Calculated properties

crystal	system	theory	remark	energy of the substitutional Hf above the most stable state of Hf there [eV]	energy of the pair of substitutional Hf and a vacancy on Cu sites above the most stable state of Hf there [eV]
Hf diffusion along the coincidence interface of Cu(111) with bcc Ta(110)	CSL-type match of 14:10 surface cells, in-plane rotation 10.2°, Ta strain 3.1% and -2.7%	PBEsol	the same calculation in r2SCAN missed its lab check; an idealized interface	0.00	0.02